First-principles data

monoclinic tungsten molybdenum carbide WMo5C3 (#8), neutral Mo vacancy (VMo) (site 4 of 5), supercell of 36 atoms; r2SCAN meta-GGA; density of states within about 0.4 eV of the Fermi energy 0.474 states/eV per atom
cubic titanium rhodium boride Ti2Rh6B (#225), neutral B on the Rh site (BRh), supercell of 36 atoms; r2SCAN meta-GGA; density of states within about 0.4 eV of the Fermi energy 0.505 states/eV per atom